r2SCAN meta-GGA run on tetragonal Mg5Pd4Al in P4/mmm finished: 450 nm reflectance = 65 %, 550 nm reflectance = 71 %, 633 nm reflectance = 73 %, 650 nm reflectance = 74 %